Calculated properties

Task: estimate the RPBE ΔSCF on r2SCAN+rVV10 geometries result for a C atom (in C4H11NSi; bonded to 3 H and C; 3.3 Å above the adsorbate-free surface's top heavy atom) of reacted SiH3(NEt2) (split into C4H11NSi (on O and Ru) and 2 × H (on Ru)) on 0.25 ML O(hcp)/Ru(0001)-(2×2) (surface concentration Γ = 0.99 nm⁻²) (remark: not checked against measurements; other products may be lower; the hole is probably overscreened in this small cell).
Answer: core-level C 1s binding-energy shift (relative to C bonded to 3 H and C in gaseous SiH3(NEt2), after adding the adsorbate-free surface's work function) -0.38 eV

Task: estimate the PBEsol on r2SCAN geometries result for interstitial Na in amorphous W36Si14N50 (largest-void insertion with ionic relaxation, mean of the per-site values) (remark: the same calculation in r2SCAN missed its lab check; a learned potential made the glass; the glass settled further at some sites; single hops understate the barrier to diffusion).
Answer: smallest single-jump activation barrier 2.23 eV and saddle-point solution energy of the lowest-barrier hop vs. bulk Na 1.23 eV

Task: estimate the r2SCAN+rVV10//rev-vdW-DF2 result for atomic O adsorbed on Ru/Si-terminated CsCl-type RuSi(110) precovered with 6.2 CO per nm² (simulation cell of 0.97 nm² in the surface plane) (remark: the same calculation in rev-vdW-DF2 missed its lab check on clean surfaces).
Answer: formation energy with H2O(g) and H2(g) as reference states -0.49 eV and E_ads − E_ads(clean surface), positive if weaker -0.18 eV

Q: What does LDA give for Na-substituted wurtzite Zn0.67Mg0.33O, 8.33% on cation sites, with 4.17% of O sites vacant to compensate (fully relaxed, single Zn28Mg16Na4O46 SQS, single domain) (remark: not checked against measurements)?
A: The 33 component of the piezoelectric stress tensor e is 1.52 C m⁻², the 31 component of the piezoelectric stress tensor e is -0.46 C m⁻², the 15 component of the piezoelectric stress tensor e is -0.51 C m⁻² and the substrate-clamped piezoelectric coefficient (e31,f) is -1.32 C m⁻².

Task: estimate the HSE06 result for an iridium dopant on an indium site in cubic In2O3 (charge +1, spin 1/2, on the In site with 6 O at a mean 2.18 Å, about Ci symmetry, nucleus: In with 6 O at 2.13 to 2.26 Å, 3.35 Å from the atom with the most spin, mean of 2 alike).
Answer: ¹¹⁵In nuclear quadrupole coupling constant 155 MHz, EFG asymmetry parameter η 0.58, site spin magnetisation (Voronoi-cell integration) -0.001 electrons and PAW-sphere s spin population of the atom -0.001 electrons

Task: estimate the PBEsol result for W substituting for Al at the Σ9 (221)[1-10] symmetric tilt grain boundary in CsCl-type RuAl (one solute atom per 0.80 nm²) (remark: not checked against measurements; the fracture surfaces are metastable).
Answer: Rice-Wang ΔW_sep per solute, most favorable free-surface site on either side of the fracture (< 0 embrittling) -0.28 eV

Task: estimate the PBEsol on HSE06 geometries result for a magnesium dopant on a hafnium site next to a tungsten dopant on a hafnium site in monoclinic HfO2 (P21/c) (charge -1, spin 1/2, about C1 symmetry, nucleus: W with 7 O at 1.86 to 2.22 Å, part of the defect and with the most spin) (remark: transition-metal guests' couplings missed their lab check; the orbital term is left out, and may be large; the isotropic part lacks core polarization).
Answer: b(¹⁸³W) (hyperfine tensor with A∥ = a + 2b) -31.1 MHz

Q: What does ωB97M-V//ωB97X-D3(BJ) give for the protonolysis reaction Zn(C2H5)(OH)(g) + H2O(g) → Zn(OH)2(g) + C2H6(g)?
A: The reaction enthalpy ΔHr (298 K) is -50.7 kJ/mol, the Gibbs free energy of reaction at 100 °C and 1 bar is -46.8 kJ/mol, the Gibbs free energy of reaction at 200 °C and 1 bar is -46.0 kJ/mol, the Gibbs free energy of reaction at 300 °C and 1 bar is -45.2 kJ/mol and the Gibbs free energy of reaction at 400 °C and 1 bar is -44.4 kJ/mol.

Task: estimate the HSE06 result for an adatom of Sn on free-standing monolayer 1T-PtSe2 (remark: such sites, shapes and spins missed their lab check).
Answer: out-of-plane height of Sn above the monolayer's outer atomic plane in the +1 charge state 1.55 Å, net Bader charge of Sn in the +1 charge state 0.98 e, total spin moment, charge state 0 0.0 μ_B, nearest-neighbor distance of the Sn atom (to Pt) in the 0 charge state 2.68 Å, out-of-plane height of Sn above the monolayer's outer atomic plane in the 0 charge state 1.36 Å and net Bader charge of Sn in the 0 charge state 0.89 e

Task: estimate the HSE06 result for Mg on Al's site next to interstitial H in wurtzite AlN (P63mc) (charge +1, spin 1/2, about Cs symmetry, nucleus: N with 3 Al at 1.91 Å and 1 Mg at 2.23 Å, with the most spin).
Answer: ¹⁴N HFC principal value Aii (lowest in magnitude) -14.2 MHz, intermediate-magnitude principal value of the ¹⁴N hyperfine tensor -14.3 MHz, largest-magnitude principal value of the ¹⁴N hyperfine tensor 75.3 MHz and core-polarization contribution to the ¹⁴N isotropic hyperfine coupling constant -29.7 MHz

Q: What does rev-vdW-DF2//r2SCAN+rVV10 give for the etch step (*O)SiF3 + H2O(g) → *OH + SiF3(OH)(g) (H2O breaking the last Si-O back bond; once the site has reacted with 1 HF) on F/SiO2(0001) (α-quartz, F coverage 9.7 nm⁻²) (periodic slab with a lateral area of 1.44 nm²) (remark: r2SCAN+rVV10 missed its lab check on barriers)?
A: The E_act (adsorbed reactants → TS) is 1.05 eV, the transition-state energy minus the sum of the isolated reactant energies is 0.77 eV and the backward activation energy Ea,b (adsorbed products as reference) is 1.11 eV.

Task: estimate the r2SCAN on rescaled RPBE geometries result for Cl trapped at a vacancy in Fe (Im-3m) (ferromagnetic, Cl next to 14 Fe) (remark: not checked against measurements; the small cell strains the interstitial, raising its energy; this functional tends to overestimate metals' moments).
Answer: binding energy of interstitial chlorine to the vacancy excluding ZPE (positive for attraction) 4.25 eV and energy released on trapping interstitial chlorine at the vacancy (positive if exothermic, with RPBE zero-point correction) 4.31 eV